Simulation summary

According to HSE06 hybrid DFT, a neutral vacant Ge site (site 4 of 4) in tin germanide (SnGe4) [C2/m, no. 12] (30-atom supercell, Sn-rich conditions) (remark: doubtful: it includes the strain energy of another functional's geometry) has an E_form of 2.98 eV. At the Stillinger-Weber (force field) level, CdZn4SeS3Te [C2] shows an aggregate shear-wave velocity VS of 2.541 km s⁻¹ and a Debye temperature from elastic constants of 297.3 K. According to HSE06 hybrid DFT, Co replacing Ag (site 1 of 2) in BeAg2SiSe4 [I-4, no. 82] (substituted fraction x = 1/10) (remark: doubtful: it includes the strain energy of another functional's geometry) has a substitution energy E_sub of 0.11 eV. According to DFT (PBEsol), Li substituting for Ru in RuN2 [Pnnm] (1 in 8) has a length of lattice vector a of 4.012 Å, a lattice parameter b of 4.863 Å, a unit cell dimension c of 2.741 Å, a mean dopant–neighbour distance over the 6 closest atoms of 2.183 Å and a ΔV/V (per-atom volumes) of 1.381 %. At the MACE-MPA-0 (machine-learned potential) level, the (110) surface of Hf4MnRh3 [P4/mmm] (11.4 Å film) shows a γ_surf of 1.59 J m⁻². According to PET-OMAD-S (machine-learned potential), a neutral vacant Ga site (site 5 of 5) in InGa5P3As3 [P3m1, no. 156] (36-atom simulation cell, with respect to the elemental phases) has an E_form of 3.40 eV. At the rVV10 level, tungsten molybdenum vanadium sulfide (W2MoVS8) [Imm2, no. 44] (remark: doubtful) shows an electronic density of states near the Fermi level (within about 0.4 eV) of 0.296 states/eV per atom. At the HISS level, Ir substituting for Ni in BaCo3NiO8 [R-3m] (1 in 4) (remark: doubtful) shows a theoretical maximum gap around the Fermi energy of 1.017 eV and a theoretical ε(lowest unoccupied) − ε(highest occupied) of 0.830 eV. According to r2SCAN meta-GGA, a (100)-oriented surface of Fe3Co intermetallic [P4/nmm, no. 129] (7.0-Å-thick slab) has a net magnetic moment μ of 2.65 Bohr magnetons per atom. At the DFT (PBEsol) level, Si substituting for Ga in NiGaSn [F-43m] (1 in 8) shows a substitution energy E_sub of 0.23 eV. According to HSE03+SOC, the (010) surface of RbSr2TaO5 [Immm] (6.2 Å film) has an EA of 2.26 eV. At the HSE06 hybrid DFT level, Sc2Pd3Al [P-3m1] shows an electronic density of states near the Fermi level (within about 0.4 eV) of 0.427 states/eV per atom. According to r2SCAN+rVV10, a (110)-oriented surface of HfZr4Ag intermetallic [P4/mmm, no. 123] (8.8-Å-thick slab) has a γ_surf of 1.85 J m⁻². According to HSE06 hybrid DFT, a (11-20) film of Ge4C (about 7 Å thick ({110} on the underlying cubic axes), with Sn for the outermost Ge) has a theoretical E_gap of 0.00 eV. At the r2SCAN meta-GGA level, MnFe2Ni4Ga intermetallic [Amm2, no. 38] shows a net magnetic moment μ of 1.53 Bohr magnetons per atom. According to r2SCAN+SOC, Tl replacing Hg in Cu2HgGeSe2Te2 [C2, no. 5] (substituted fraction x = 1/4) has an electronic density of states near the Fermi level (within about 0.4 eV) of 0.115 states/eV per atom. At the r2SCAN meta-GGA level, the (101) surface of Fe8Si [I4/mmm] (6.2 Å film) (remark: doubtful: this method may have relaxed the cell to another structure than the given one) shows a vacuum work function of 4.08 eV. At the MS0 level, Sb replacing Si (9-fold site) in La5Si3O [Fmmm, no. 69] (substituted fraction x = 1/12) shows an electronic density of states near the Fermi level (within about 0.4 eV) of 0.766 states/eV per atom. According to r2SCAN meta-GGA, Ni11AsSi4 [Ama2, no. 40] (dopants far apart) has a minimum distance between the two arsenic atoms of 4.339 Å. According to DFT (PBEsol), NbW2AlN4 [P3m1] has a formation energy of -0.62 eV/atom. According to HSE06 hybrid DFT, Pt replacing Ni in half-Heusler TiNiSb (substituted fraction x = 1/8) (remark: doubtful: it includes the strain energy of another functional's geometry) has a substitution energy E_sub of -0.54 eV. At the HSEsol level, InGeBr3 [R-3, no. 148] shows a theoretical E_gap of 2.01 eV. At the DFT (PBEsol) level, a neutral N interstitial defect in Ag3Ga2Al6 intermetallic [R-3m, no. 166] (44-atom simulation cell, with respect to the elemental phases) shows an E_form of -1.35 eV. At the DFT (PBEsol) level, LaMgPd2Hg intermetallic [F222, no. 22] shows an electronic density of states near the Fermi level (within about 0.4 eV) of 0.524 states/eV per atom. According to HSE06 hybrid DFT, a (100)-oriented surface of TiFe2Al5 intermetallic [I4/mmm, no. 139] (5.9-Å-thick slab) has a theoretical E_gap of 0.00 eV. At the HSE03 level, Cl replacing Br (next to 3 Mn) in a sheet of lead manganese bromide (PbMn2Br6) (substituted fraction x = 1/18) shows an EA of 3.23 eV. According to SevenNet-l3i5 (machine-learned potential), As replacing S (site 4 of 4) in WVS2Se2 [P1, no. 1] (substituted fraction x = 1/8) (remark: doubtful: it includes the strain energy of another functional's geometry) has a substitution energy E_sub of 1.23 eV. According to r2SCAN meta-GGA, Ni4Au3 intermetallic [I4/mmm, no. 139] has a formation energy of 0.10 eV/atom. At the r2SCAN meta-GGA level, potassium silver oxide (KAgO2) [Cmcm, no. 63] shows a bulk modulus B of 36 GPa. At the DFT (PBEsol) level, a (110)-oriented surface of hafnium copper carbide (Hf3CuC) [Cmcm, no. 63] (6.3-Å-thick slab) shows a vacuum work function of 3.23 eV. According to WC, a (100)-oriented surface of silver indium gallium telluride (Ag2InGaTe4) [I-42m, no. 121] (9.4-Å-thick slab) has an EA of 4.01 eV. According to DFT (PBEsol), a neutral Co vacancy (6-fold site) in Co5Se8 [I-4m2] (26-atom cell) has an electronic density of states near the Fermi level (within about 0.4 eV) of 0.595 states/eV per atom.